L21 MnIr2Al: theory against experiment

Lattice constant a
- lab: 6.025 Å (L21, 298 K)
- calculated, DFT (r2SCAN): 6.025 Å